First-principles data

formula & symmetry & system & theory & remark & result & experiment \\
\hline
HfPd3Al2 & P-3m1 & - & GGA-PBEsol & - & bulk elastic modulus 169 GPa & - \\
HfWSi2C4 & P3m1 & Ge substituting for C (next to 4 Si), 1 in 16 & SevenNet-0 (machine-learned potential) & - & substitution energy 1.5 eV & - \\
Al11RhO18 & P1 & intermediate pair configuration & r²SCAN & doubtful: the cells may differ in a second way, such as a distortion that only some of them made, so their differences needn't come from the stated change & binding energy Eb of the defect pair (negative for attraction) 1.746 eV & - \\
LaY2In9 & P4/mmm & Zr_Y, 1 in every 4 substituted & r2SCAN+SOC & - & DOS near EF (about ±0.4 eV) 0.413 states/eV per atom & - \\
Sc6Ru5Fe & Immm & neutral Fe-on-Ru antisite (site 3 of 3), 24-atom cell, from the pure elements & GGA-PBEsol & - & formation enthalpy 1.0 eV & - \\
BaBiS2F & P4/nmm & (100) surface, 10.3 Å film & HSE06 & - & EA 4.4 eV & - \\
Rh2Al5 & P63/mmc & Ti_Rh (12-fold site), 1 in every 8 substituted & HSE06 & - & DOS near EF (about ±0.4 eV) 0.253 states/eV per atom & - \\
Pt2NiZn & P4/mmm & Co_Ni, 1 in every 8 substituted & r²SCAN & - & DOS near EF (about ±0.4 eV) 0.617 states/eV per atom; spin polarization near the Fermi level -43.17 %; net spin magnetic moment per cell 11.36 μ_B; largest local spin magnetic moment μ_spin 2.295 μ_B & - \\
Sc3Ni8Sn & Cm & neutral Sc-on-Ni antisite (site 2 of 4), 36-atom cell & r²SCAN & - & average outward relaxation of the first-neighbor shell around the defect 0.052 Å; displacement d_max of the most displaced host atom 0.137 Å & - \\
LaLuTa2O8 & P2 & - & HSE06 & - & theoretical largest energy gap near the Fermi level 5.582 eV; theoretical highest occupied to lowest unoccupied eigenvalue gap 5.582 eV & - \\
ThSi2-type yttrium disilicide & I41/amd & Ce_Y, 1 in every 10 substituted & r²SCAN & - & a 4.024 Å; c-axis lattice parameter 14.25 Å; average distance from the dopant site to its 12 nearest neighbors 3.098 Å; relative change in volume per atom 0.237 % & - \\
Au5Al2 & P-1 & Zn substituting for Al, 1 in 8 & HSE06 & - & DOS near EF (about ±0.4 eV) 0.242 states/eV per atom & - \\
Zr3AlN & Cmcm & - & r2SCAN+D3(BJ)-ATM & - & DOS near EF (about ±0.4 eV) 0.550 states/eV per atom & - \\
Co2Ni2Cu3 & R-3m & (10-11) face, 8.5 Å thick film & GGA-PBEsol & - & DOS near EF (about ±0.2 eV) 1.001 states/eV per atom; spin polarization near the Fermi level -67.19 %; largest local spin magnetic moment μ_spin 1.841 μ_B & - \\
MAX-phase Ti2AlN & - & Bi_Ti, 1 in every 16 substituted & LDA & - & DOS near EF (about ±0.4 eV) 0.468 states/eV per atom & - \\
Mn2Pd12BiSb & I4/mmm & - & TASK & - & net magnetization 0.6 μB/atom & - \\
Ba2Nb2O7 & C2/m & (1 1 0) face, 6.2 Å thick film & HSE06 & - & theoretical bandgap energy 5.4 eV & - \\
Ru2Co3Ni & P3m1 & (11-20) face, 3.9 Å thick film & GGA-PBEsol & - & avg. NN distance rNN 2.329 Å; extent of the slab's atomic coordinates along the surface normal 2.476 Å; smallest interatomic separation 2.223 Å & - \\
ordered PtSe1.8Te0.2 & P1 & V_Pt^{×} (site 2 of 5), periodic cell with 30 atoms & HSE06 & doubtful: the run may have ended in a false, metastable or unconverged electronic or spin state & DOS near EF (about ±0.4 eV) 0.284 states/eV per atom & - \\
zinc-blende aluminum phosphide & - & Cl_P, 1 in every 27 substituted & HSE06 & doubtful & theoretical largest energy gap near the Fermi level 2.214 eV & undoped AlP (F-43m): band gap = 2.5 eV (0 K) \\
Sc4RhCu2Ga & R-3m & (10-10) surface, 5.3 Å film & r2SCAN+D3(BJ) & - & theoretical bandgap energy 0.0 eV & - \\
Zr3AlS & Cmcm & Al_Zr^{×} (15-fold site), supercell size: 30 atoms, reference: pure elements & r2SCAN+SOC & doubtful: it includes the strain energy of another functional's geometry & formation enthalpy 1.9 eV & - \\
MgLa2CBi & P4/mmm & Cd_Mg, 1 in every 6 substituted & GGA-PBEsol & - & substitution energy 0.4 eV & - \\
Pd4Au3Sn & I4/mmm & (1 0 0) face, 8.4 Å thick film & r2SCAN+D3(BJ) & doubtful: it includes the strain energy of another functional's geometry & γ_surf 1.7 J m-2 & - \\
Ni4ZnAl & C2/m & (100) surface, 3.8 Å film & r²SCAN & - & DOS near EF (about ±0.2 eV) 0.948 states/eV per atom & - \\
CaNi2Ga2 & - & slab model of the (100) surface, ca. 8 Å thick, outermost calcium exchanged for europium & HISS & doubtful: the cells may be in different spin or electronic states, so their differences needn't come from the stated change & DOS near EF (about ±0.2 eV) 0.373 states/eV per atom & - \\
Y4GaN3 & P63/mmc & V_Y^{×} (6-fold site), periodic cell with 48 atoms & r2SCAN+D3(BJ) & doubtful & DOS near EF (about ±0.4 eV) 0.243 states/eV per atom & - \\
Hf3Se & Cmcm & - & r²SCAN & - & a 3.545 Å; length of lattice vector b 10.25 Å; c-axis lattice parameter 8.811 Å & - \\
Mg2LaZn2 & - & slab model of the (100) surface, ≈9-Å-thick layer, indices in the ordered crystal's lattice basis & LDA+SOC & - & vacuum work function 3.5 eV & - \\
Sr2FeO3F & I4mm & - & GGA-PBEsol & - & theoretical largest energy gap near the Fermi level 1.000 eV; theoretical highest occupied to lowest unoccupied eigenvalue gap 1.000 eV & - \\
Ca2HfPt7P3 & I-4m2 & V_Pt^{×} (site 4 of 4), supercell size: 26 atoms, reference: pure elements & r²SCAN & - & formation enthalpy 1.7 eV & - \\
FePt5 & P4/mmm & (1 1 0) face, 3.9 Å thick film & r²SCAN & doubtful & γ_surf 2.1 J m-2 & - \\